First-principles data

Compound  Symmetry  Theory  Result
Cd4 O1 S3  Pmn21, no. 31  HSE  HSE06 Fermi surface complexity factor for electrons 1; minimum eigenvalue of the electron effective mass tensor at the HSE06 level 0.16 mₑ; effective mass m* of electrons along the axis of largest mass from the HSE06 hybrid functional 0.18 mₑ; minimum vertical separation between the two lowest conduction bands near the CBM (HSE06) 1.66 eV; assured Fermi surface complexity factor for electrons from HSE06 1; assured m*_DOS,e (HSE06) 0.17 mₑ
Bi2 Nb1 Ti1  P4mm, no. 99  r²SCAN  e-ph-limited resistivity at 300 K, minimised over current direction 11.65 μΩ·cm; resistivity anisotropy ρ_max/ρ_min 19.41; r2SCAN electron-phonon resistivity at 77 K in the Ziman approximation 3.16 μΩ·cm; temperature coefficient of the phonon-limited resistivity at 300 K in r2SCAN 0.355 % per K; electron transport lifetime τtr at 300 K (Drude model, r2SCAN) 23.6 fs; unscreened plasma frequency ωp from the r²SCAN functional 3.49 eV